DFT results

Formula; Symmetry; System; Functional; Energy relative to the unstrained cell [meV/atom]; Uniaxial stress, positive in tension [GPa]
Si7C; Pmm2; uniaxial strain ∥ [010]: +2.4%, transverse dimensions constant; PET-MAD-S 1.6 (machine-learned potential); 6.154; 4.791